Compound, System, Method, Remark, Result
gas-phase reaction Mo(MeCp)(CO)(NO) + Si(CH3)(OSiH3)3 → Mo(Si(OSiH3)3)(MeCp)(CH3)(CO)(NO), second reactant: a molecular model of a methyl; surface modeled: a low-k organosilicate, ωB97X-D3(BJ), the path may end in a higher isomer of the product, Hirshfeld atomic charge q(Mo) in the product 0.39 e
the gas-phase insertion MoOCl3 + SiF2 → MoO(SiClF2)Cl2, -, ωB97X-D3(BJ), -, Hirshfeld atomic charge q(Mo) in the product 0.65 e; Hirshfeld atomic charge q(Si) in the product 0.35 e